formula; space group; case; method; remark; result; observed
Ba3SiO5; I4/mcm; Ge substituting for Si, 1 in 8; hybrid DFT (HSE06); -; "computed largest Eg near the Fermi energy 5.025 eV; computed HOMO-LUMO energy gap ΔEHL 5.025 eV"; -
Y2Sc4InN7; C2/m; -; HSEsol; -; "computed largest Eg near the Fermi energy 1.440 eV; computed HOMO-LUMO energy gap ΔEHL 1.440 eV"; -
Zn2GeO4; I41/amd; B substituting for Ge, substitution level 1/4; hybrid DFT (HSE06); doubtful: a hybrid seldom loses a moment, so this one has probably kept a false state from its start; "computed largest Eg near the Fermi energy 3.173 eV; computed HOMO-LUMO energy gap ΔEHL 0.000 eV; total magnetic moment per cell 0.000 Bohr magnetons; highest spin magnetic moment among all atomic sites 0.000 Bohr magnetons"; undoped Zn2GeO4 (R-3): band gap = 4.68 eV
Ge7S2Se2Te3; Cm; neutral Se monovacancy (site 1 of 2), supercell of 56 atoms; hybrid DFT (HSE06); -; "computed largest Eg near the Fermi energy 0.725 eV; computed HOMO-LUMO energy gap ΔEHL 0.725 eV"; -
NaCuMnSe2; Cm; neutral native Se interstitial, supercell of 30 atoms; hybrid DFT (HSE06); -; "computed largest Eg near the Fermi energy 0.526 eV; computed HOMO-LUMO energy gap ΔEHL 0.524 eV; total magnetic moment per cell 0.000 Bohr magnetons; highest spin magnetic moment among all atomic sites 4.303 Bohr magnetons"; -
Mo4S2Se5Te; Pm; neutral Te antisite on the Mo site (next to 1 S, 3 Se and 2 Te), supercell of 24 atoms; RS-DDH; -; "computed largest Eg near the Fermi energy 0.419 eV; computed HOMO-LUMO energy gap ΔEHL 0.419 eV"; -
ZnO; -; Te substituting for Zn, substitution level 1/18; hybrid DFT (HSE06); -; "computed largest Eg near the Fermi energy 1.243 eV; computed HOMO-LUMO energy gap ΔEHL 1.221 eV"; undoped ZnO (wurtzite, P63mc): band gap = 3.2 eV
Ga4P3As; I-42m; -; DFT (PBEsol); -; "computed largest Eg near the Fermi energy 1.292 eV; computed HOMO-LUMO energy gap ΔEHL 1.292 eV"; GaP0.75As0.25 (alloy, F-43m): band gap = 2.12 eV (300 K, indirect, single-crystal epitaxial film, optical measurement)
Nb2S9; P-1; -; rVV10; -; "computed largest Eg near the Fermi energy 0.949 eV; computed HOMO-LUMO energy gap ΔEHL 0.949 eV"; -
Cs2RuCl6; Fm-3m; -; r²SCAN+rVV10; doubtful: the run may have ended in a false, metastable or unconverged electronic or spin state; "computed largest Eg near the Fermi energy 1.173 eV; computed HOMO-LUMO energy gap ΔEHL 0.000 eV"; -
MgCd3S2Se2; Amm2; Sb substituting for Se, 1 in 8; r²SCAN+D3(BJ)-ATM; doubtful; computed largest Eg near the Fermi energy 0.875 eV; -
Ga3P2As; Pmn21; neutral Ga monovacancy (next to 3 As and 1 P), supercell of 24 atoms; hybrid DFT (HSE06); -; "computed largest Eg near the Fermi energy 1.128 eV; computed HOMO-LUMO energy gap ΔEHL 0.000 eV"; -
Pb5Sn2S7; P-1; -; hybrid DFT (HSE06); -; "computed largest Eg near the Fermi energy 0.264 eV; computed HOMO-LUMO energy gap ΔEHL 0.264 eV"; -
Ba2LaRuO6; P-1; Rb substituting for Ba, substitution level 1/6; r²SCAN+rVV10; not the ground state; "computed largest Eg near the Fermi energy 0.742 eV; computed HOMO-LUMO energy gap ΔEHL 0.000 eV"; -
In5AlAs2Sb4; Pm; Hf substituting for In (site 1 of 5), substitution level 1/10; r²SCAN+rVV10; doubtful: the moment doesn't fit the electron count, so bands are partly filled on this k-mesh; "computed largest Eg near the Fermi energy 0.378 eV; computed HOMO-LUMO energy gap ΔEHL 0.000 eV"; -
CuCd2GaTe4; I-42m; -; hybrid DFT (HSE06); -; "computed largest Eg near the Fermi energy 1.335 eV; computed HOMO-LUMO energy gap ΔEHL 1.335 eV"; -